DFT results

Formula & Space group & Case & Method & Remark & Result & experiment \\
\hline
tin dioxide & P3̄m1 & - & PBE+D3(BJ) & - & cell parameter a 3.225 angstrom; c-axis length 4.561 angstrom; crystal density 6.094 g/cc; nearest-neighbor distance averaged over all atoms 2.119 angstrom; average spacing between adjacent layers 4.561 angstrom & SnO2 (P42/mnm): density 7 g/cm³ (288 to 298 K) \\
L12 AuAg₃ & - & Pt dopant on an Au site (PtAu), on 1 of 8 sublattice sites & DFT (LDA) & doubtful: it includes the strain energy of another functional's geometry & energy of substitution 0.2 eV & - \\
ThTe₂I₂ & C2/m & neutral vacant Te site (VTe) (site 2 of 2), 30 atoms/cell & r²SCAN+D3(BJ) & - & computed largest spacing between adjacent energy levels near the Fermi level 1.188 eV; computed ε(lowest unoccupied) − ε(highest occupied) 1.188 eV & - \\
delafossite CuRhO2 & R-3m & (11-20) surface, 7.7 Å film & DFT (r2SCAN) & - & nearest-neighbor distance averaged over all atoms 1.872 angstrom; vertical distance between the film's topmost and bottommost nuclei 6.041 angstrom; min. internuclear distance 1.808 angstrom & - \\
rhombohedral cadmium metastannate(112̄0) surface & - & 5.5 Å thick & DFT-PBE & doubtful: it includes the strain energy of another functional's geometry & surface energy γ 0.9 J m-2 & - \\
NbWMo & P3m1 & neutral Mo-on-Nb antisite (MoNb), 27-atom host supercell, chemical potentials taken from the elemental phases & DFT (r2SCAN) & - & formation energy E_f 0.1 eV & - \\
NbCu2 & Fd-3m & Ni substituting for Cu, 1 in 16 & DFT-PBEsol & - & near-Fermi-level density of states (DOS, window half-width ≈ 0.4 eV) 1.291 states/eV per atom & - \\
ScAl₃O₆ & R3 & F dopant on an O site (FO) (site 1 of 2), on 1 of 24 sublattice sites & DFT-PBEsol & - & total spin moment ms of the cell 0.926 Bohr magnetons; largest atomic spin magnetic moment 0.169 Bohr magnetons & - \\
AlCu(112̄0) surface & P6̄m2 & 5.5 Å thick & DFT (LDA) & - & near-Fermi-level density of states (DOS, window half-width ≈ 0.2 eV) 0.486 states/eV per atom & - \\
In₂GaAlS₆ & R3 & - & PBE+D4+SOC & - & formation enthalpy -0.8 eV/atom & - \\
WTaSe₃Te & P3m1 & Fe dopant on a W site (FeW), on 1 of 4 sublattice sites & optB88-vdW & - & near-Fermi-level density of states (DOS, window half-width ≈ 0.4 eV) 0.483 states/eV per atom; spin polarization around the Fermi energy 19.54 %; total spin moment ms of the cell 1.349 Bohr magnetons; largest atomic spin magnetic moment 1.731 Bohr magnetons & - \\
B1 yttrium bismuthide(110) surface & - & 13.2 Å thick & PET-OMat-S (machine-learned potential) & - & surface energy γ 0.9 J m-2 & - \\
L10 NiPt(110) surface & P4/mmm & 15.4 Å thick & DFT (LDA) & doubtful: it includes the strain energy of another functional's geometry & surface energy γ 2.9 J m-2 & - \\
Cd₂SSe(112̄0) surface & R3̄m & 5.9 Å thick & DFT-PBE & - & nearest-neighbor distance averaged over all atoms 2.736 angstrom; vertical distance between the film's topmost and bottommost nuclei 4.041 angstrom; min. internuclear distance 2.691 angstrom & - \\
RhCo & P6̄m2 & - & DFT-PBEsol & - & formation enthalpy 0.1 eV/atom & - \\
AuCuAl₄(100) surface & I422 & 6.1 Å thick & DFT-PBE & - & near-Fermi-level density of states (DOS, window half-width ≈ 0.2 eV) 0.458 states/eV per atom & - \\
NiCu₂Zn & P4/mmm & neutral Cu-on-Zn antisite (CuZn), -1.6% biaxial strain in the (001) plane, 32-atom supercell & RPBE & - & near-Fermi-level density of states (DOS, window half-width ≈ 0.4 eV) 0.299 states/eV per atom & - \\
beta-NbNO(001) surface & - & 10.2 Å thick & DFT (LDA) & doubtful: it includes the strain energy of another functional's geometry & surface energy γ 1.9 J m-2 & - \\
MgCdCl₄ & C2/m & 2D sheet, 2 monolayers & PBEsol+D3(BJ) & - & electron affinity χ 3.9 eV & - \\
MgCdSe2 & P3m1 & (11-20) surface, 8.6 Å film & DFT-PBEsol & doubtful: it includes the strain energy of another functional's geometry & surface energy γ 0.4 J m-2 & - \\
half-Heusler TiPtGe & F-43m & - & DFT-PBE & - & computed band gap Eg 0.9 eV & - \\
cubic SrTiO3 & Pm-3m & - & DFT-PBE & - & average ε∞ 6.337; static refractive index n(0) averaged over directions 2.517; ne − no 0.000 & electronic permittivity 6.2 (from n squared), refractive index 2.409 (single crystal, at 589 nm, Verneuil boule); SrTiO3 (phase not stated): size of the birefringence 0.0024 (single crystal, fully 18O-substituted, approximate low-temperature maximum, under 1.40 kV/cm along [110], rotating analyzer) \\
GaAl₄P₄As & Cm & Si dopant on a P site (SiP) (site 2 of 4), on 1 of 12 sublattice sites & DFT-PBE & - & energy of substitution 2.6 eV & - \\
In5AlN4AsP & Cm & - & DFT-PBE & - & formation enthalpy 0.0 eV/atom & - \\